| Crystal | System | Theory | Remark | Result |
|---|---|---|---|---|
| amorphous GaZnO_x (Ga/Zn = 1/2) | Ga atom (bonded to 4 O; to 5 O without the defect; 2.24 Å from the defect) at an O vacancy (charge +2; the missing O was bonded to 2 Ga and 2 Zn; nearest metals Zn at 2.1 Å, Ga at 2.2 Å, Ga at 2.5 Å, Zn at 2.6 Å and Zn at 3.1 Å) | LAK on r²SCAN geometries | such values missed their lab check; a learned potential made the glass; includes a lasting rearrangement of the glass | gallium-71 quadrupolar coupling C_Q 21.7 MHz |
| trisilylamine adsorbed on fluorinated rutile SnO2(110), with 4.7 terminal F and 4.7 bridging F per nm² | coverage 0.78 per nm², intact | r²SCAN+rVV10 | the gap nearly closes, so it's sensitive to the cell and method; at best metastable, as a reacted form is lower in r2SCAN+rVV10 | nonlocal dispersion contribution to the adsorption energy -0.39 eV |
| a 6-atom Co cluster on β-Si3N4(10-10) with 4.5 NH2 and 4.5 NH per nm² | lowest heaped or upright form | r²SCAN+rVV10 | an atom lies within the surface | d_min(Co-Co) in the cluster 2.22 angstrom; shortest distance to a surface N atom 2.11 angstrom; Q_Bader of the cluster 0.01 e; cluster-projected net spin moment, Hirshfeld scheme 13.7 μ_B; adhesion energy relative to the free cluster frozen in its supported geometry (positive = bound) 3.11 eV |
| F_i near the a-Al₂O₃/a-InGaZn₄O₇ interface | 0.1 Å into the amorphous Al2O3 from interface 1, bonded to 1 Al + 1 Zn at charge +1, bonded to 2 Al at charge -1 | HISS | one site in one model; includes a wider rearrangement of the stack; involves a charge at which the stack's own anions bond to each other; the defect moves or rebonds away from this site; not converged with the cell's size; the same calculation in HSE06 missed its lab check | defect level (+1/-1) above E_V of a-InGaZn₄O₇ 1.25 eV |
| SiO₂(101) (α-cristobalite, 4.9 single silanols/nm²) | band of the torsion of OH bonded to Si (one mode per cell) at the reacting site after the step B-O-H* + HfCl4 → B-O-HfCl3* + HCl (earlier: BCl3 binds at O-H and loses Cl as HCl, then H2O replaces the grafted group's Cl with OH, releasing HCl (twice)), 1.6 nm² cell | r²SCAN+rVV10 | such values missed their lab check in r2SCAN+rVV10; the product may have lower forms | harm. freq. 759 cm^-1 |
| reaction Zr(CH3O)* + H* → Zr* + CH3OH* on Al-terminated D023-ZrAl3(110) | - | optB88-vdW//rev-vdW-DF2 | the same calculation in rev-vdW-DF2 missed its lab check; the saddle is only one stage's, and another may be higher; DFT didn't follow the whole path | activation energy E_a (reference: reactants adsorbed separately) 2.21 eV |
| gas-phase dissociative ionization e⁻ + W(NMe2) → W + NMe2⁺ (rearranged) + 2 e⁻ | - | r²SCAN-D4//ωB97X-D3(BJ) | not checked against measurements; includes a large, rough spin-orbit shift; a ground state's spin is unsure | thermochemical threshold E_th(0 K) 9.00 eV |
| clean Ru(101̄0) surface after uptake of 4.4 N atoms/nm² | removal of one surface atom as Ru(g), 0.92 nm² cell | rev-vdW-DF2//r²SCAN+rVV10 | not checked against measurements; an upper bound; r2SCAN+rVV10's magnetism here may be an artefact | removal energy at the easiest site found, with any ligands taken from the surface 8.31 eV |